We ran r2SCAN on B2 Mo₀.₅W₀.₅ (superlattice, 1/1 stacking) and found that its B0 is 297 GPa.

When Hf₈MoV in P2/m (superlattice, 1/1 stacking) is calculated with MACE-MPA-0 (machine-learned potential), the B0 is 113 GPa.